Computed values

## Pb4CdS5 [I4, No. 79]
PET-OMAD-S (machine-learned potential) results
shear modulus (Hill average): 21.72 GPa
Young's modulus (Hill average): 57.17 GPa
elastic constant C11: 107.1 GPa
elastic constant C12: 41.97 GPa
elastic constant C13: 16.96 GPa
elastic constant C33: 103.3 GPa

## Ag3Co3Al [R3m, No. 160]
PBEsol results
volume: 13.6 Å³/atom

## SrIr2Si2 [I4/mmm, No. 139], under uniaxial strain of +3% in the [100] direction, other dimensions fixed
TASK results
density of states within about 0.2 eV of the Fermi level: 0.221 states/eV per atom

## manganese monosilicide (MnSi) [P213, No. 198], fixed WSi cell
PBEsol results
elastic constant C44: 58.85 GPa
largest spin moment on one atom: 2.210 μB
Poisson's ratio (Hill average): 0.111
longitudinal speed of sound in a polycrystal: 5.327 km/s
transverse speed of sound in a polycrystal: 3.523 km/s
elastic Debye temperature: 473.4 K
measured: unstrained MnSi (cubic B20, P213): ordered moment 0.4 μB (for Mn, helimagnetic ordered state); unstrained MnSi (phase not stated): Debye temperature 660 K (from elastic constants, calculated from measured elastic constants)

## FeMnPt4Ni4 [P4mm, No. 99]
WC results
remark: not the ground state
density of states within about 0.2 eV of the Fermi level: 1.215 states/eV per atom
spin polarisation near the Fermi level: -41.95 %
largest spin moment on one atom: 3.692 μB

## TiReCo4 [F-43m, No. 216]
r²SCAN results
density: 10.69 g/cm³
mean distance to the nearest neighbour: 2.475 Å
lattice constant a: 6.634 Å
mean distance from the Re site to its 16 nearest neighbours: 2.781 Å

## Na3Cl2Br [P-3m1, No. 164]
PBEsol results
energy of formation: -1.78 eV/atom

## Mg3Y4Ga [P4/mmm], +4.5% biaxial strain in the (001) plane, other dimensions held
PBEsol results
density of states within about 0.2 eV of the Fermi level: 1.060 states/eV per atom
energy relative to the unstrained cell: 30.75 meV/atom
mean in-plane stress, positive in tension: 4.047 GPa